Simulation summary

1. CH2CHC(C)O(ads) → CHCHC(C)O(ads) + H(ads) on the Ru(10-15) surface: r2SCAN+rVV10//rev-vdW-DF2 (remark: the same calculation in rev-vdW-DF2 missed its lab check) forward activation barrier from the adsorbed reactant 0.97 eV
2. SiF3(NH3) + F⁺ + 2e⁻ channel in the electron ionization of gas-phase SiF4(NH3): B2GP-PLYP-D3(BJ)//ωB97X-D3(BJ) (remark: not checked against measurements) thermodynamic threshold (T = 0 K) 24.18 eV
3. breakdown of Ni(PF3)4 already adsorbed on Al/Ni-terminated NiAl(110) into Ni(PF3)3* and PF3*: harmonic transition-state theory on r2SCAN+rVV10//rev-vdW-DF2 (remark: the same calculation in rev-vdW-DF2 missed its lab check on barriers) log10 k_fwd (s⁻¹) at 200 °C -2.3, log10 k_fwd (s⁻¹) at 300 °C 0.5, log10 k_fwd (s⁻¹) at 400 °C 2.5, log10 of the reverse reaction rate per site in s⁻¹ at unit coverages and 300 °C -12.2, log10 of the reactive sticking probability at 300 °C -13.0
4. rutile SnO2 (P42/mnm), Sb on Sn's site, charge +1, no free-carrier scattering, 1e20 defects/cm³, averaged over directions: PBEsol (partly with r2SCAN force constants) + T-matrix and Boltzmann transport (remark: the same calculation in r2SCAN missed its lab check on dopants that give free carriers) LTC at room temperature with the defect modelled solely by its mass difference ΔM 38.4 W m⁻¹ K⁻¹
5. neutral Ge atom interacting with a neutral Hg atom in vacuum, lowest electronic state found, positive when Hg carries the partial positive charge: scalar-relativistic r2SCAN μ(R = 0.35 Å) -1.73 D, μ(R = 0.4 Å) -3.48 D, μ(R = 0.45 Å) -4.09 D, μ(R = 0.5 Å) -4.39 D, μ(R = 0.6 Å) -3.15 D, μ(R = 0.7 Å) -2.51 D
6. α-tantalum hemicarbide (P-3m1, No. 164): rev-vdW-DF2 nearest-neighbor C-C distance 3.111 Å, closest C-Ta contact 2.191 Å, nearest-neighbor Ta-Ta distance 3.026 Å
7. a-HfO2 slab with 6.7 surface OH per nm², reaction Ru(tmm)(CO)3 → Ru(tmm)(CO)2* + CO (Ru(tmm)(CO)3 = tricarbonyl(trimethylenemethane)ruthenium) at a full inhibitor layer of (dimethylamino)trimethylsilane (bound by SiMe3(NMe2) + H* → SiC3H9* + C2H7N; 2.5 per nm²), less one molecule per cell,, supercell area 1.19 nm², p_gas = 10 Pa: transition-state theory on optB88-vdW//r2SCAN+rVV10 (remark: not checked against measurements; an unconfirmed saddle; one patch of a glass that a learned potential made; the top may be a constrained point on the way into the layer; with estimated vibrations) log10 of the net rate per site in s⁻¹ at 150 °C, ignoring competing reactions -12.5, log10 of the net rate per site in s⁻¹ at 250 °C, ignoring competing reactions -10.2, log10 of the net rate per site in s⁻¹ at 350 °C, ignoring competing reactions -8.6
8. Ruddlesden-Popper Sr2HfO4, (001) film at +2% biaxial strain, space group P42/ncm: r2SCAN+rVV10 (remark: not checked against measurements) strain energy E_strain relative to the zero-stress cell 62.2 meV per formula unit, mean in-plane stress (positive for tension) 4.6 GPa
9. otherwise H-saturated Ge(001)(2×1), reaction Ge2H6(g) → GeH3* + GeH3* (dissociative adsorption; GeH3 goes to the Ge atom and GeH3 to the Si atom) at the two atoms of one dimer (bare Ge and bare Si), 2.56 nm² surface cell: r2SCAN+rVV10 (remark: other bonds change too; the product isn't quite the equation's) zero-point vibrational contribution to the energy of reaction, with the separated reactants as the zero of energy and the product as the final state -0.03 eV
10. gas-phase dissociation HiPr-amd → iPr-amd + H, parent molecule: N,N'-diisopropylacetamidine: B2GP-PLYP-D3(BJ)//ωB97X-D3(BJ) (remark: not checked against measurements) bond cleavage energy at 0 K 4.10 eV
11. a 6-atom Mo cluster on monolayer 1T-HfS2: r2SCAN+rVV10 (remark: this method missed its lab check; reactions weren't searched for, so a lower one may exist) energy of the surface-bond-breaking configuration relative to the lowest-energy intact configuration -1.50 eV
12. 56.4°[111] (-5 9 -4)/(-18 7 11) ATGB in fcc Cu: r²SCAN (remark: a lower structure may exist; may depend on the cell's size) site-to-nucleus distance of the largest interstitial site 1.99 Å
13. reaction AlCpI2* → AlI2* + (Cp)* on Al/Co-terminated CoAl(110): harmonic transition-state theory on rev-vdW-DF2 (remark: this method missed its lab check on barriers; a bond is so stretched that an adsorbate may be little more than its pieces; close to its periodic image, so may depend on the cell's size; the barrier may be far too high, as the path may not begin at the reactant's lowest pose; only an estimate, as no saddle converged) log10 k_fwd (s⁻¹) at 200 °C 5.5, log10 k_fwd (s⁻¹) at 300 °C 6.9, log10 k_fwd (s⁻¹) at 400 °C 7.9
14. gas-phase dissociation SiF3(acac) → SiF3 + acac, acac: acetylacetonato: PBE0-D3(BJ)//ωB97X-D3(BJ) (remark: not checked against measurements) bond cleavage energy at 0 K 4.61 eV
15. a-InGaZnO4 (cooling rate 270 K/ps), O atom (neighbours Ga at 1.92 Å (which has 4 O), Zn at 2.03 Å (4 O), Zn at 2.07 Å (3 O), In at 2.12 Å (5 O); 2.48 Å from the defect) at an O vacancy (charge 0; the missing O was bonded to 2 In and 1 Zn; nearest metals Zn at 1.7 Å, In at 1.9 Å, In at 2.4 Å, Zn at 2.9 Å and Zn at 3.1 Å), 1 eV line broadening, absolute energy scale set by the measured peak of ZnO: r2SCAN with half a core hole (remark: not checked against measurements; a learned potential made the glass) O K-edge peak absorption cross section (single peak) 1.32 Mb
16. wurtzite aluminum nitride (P63mc, No. 186), Cd_Al, most stable geometry for each charge state: HSE06 (remark: not checked against measurements) algebraically smallest eigenvalue of P_ij, the elastic dipole tensor, in the -1 charge state with E_F at the valence-band edge (positive if the crystal expands) 7.9 eV, elastic dipole P_mid (intermediate eigenvalue, positive for outward expansion of the crystal), charge -1, E_F = VBM 17.3 eV, highest principal component of the elastic dipole tensor, P_max (charge state -1, Fermi level at the valence band maximum, positive for expansion of the host) 17.3 eV